[WC] Zn2CdPBr3 (#6): E_form = -0.69 eV/atom
[MACE-MPA-0 (machine-learned potential)] LiNbS3 (R3c): E_form = -0.88 eV/atom